Q: What does r2SCAN give for Au3Tm3Sb4 [I-43d]?
A: The bulk modulus B_0 is 91 GPa.

Q: What does r2SCAN give for Ga2Zn2SrN4 [P4/m]?
A: The magnetic moment is 0.00 μB/atom.

Task: estimate the r2SCAN result for the (100) surface of Fe8NiRh3 [P4/mmm].
Answer: specific surface energy 2.25 J/m^2

Q: What does Boltzmann equation in r2SCAN+rVV10 give for Ir9In7S24 [R3]?
A: The max-to-min anisotropy ratio of the phonon thermal conductivity at room temperature from r²SCAN BTE calculations is 1.45, the κ_lat along the lowest-conductivity axis (T = 300 K, BTE, r²SCAN) is 4.75 W/(m K), the mean relative phonon linewidth at room temperature (BTE, r2SCAN) is 0.80 % and the direction-averaged lattice thermal conductivity κ_L at room temperature from dispersion-corrected r2SCAN is 6.2 W/(m K).

Task: estimate the r2SCAN result for InCd3AsSe2S [Pmm2].
Answer: bulk modulus B_0 54 GPa

Task: estimate the HSE06 result for SnInAg4CsAs4Se12 [I-4].
Answer: calculated energy gap 1.51 eV

Q: What does r2SCAN+rVV10 give for Ba4Pt [R-3m]?
A: The bulk modulus B_0 is 13 GPa.

Task: estimate the r2SCAN result for a (0001)-oriented surface of Sc2CsSbO6 [R-3].
Answer: specific surface energy 0.27 J/m^2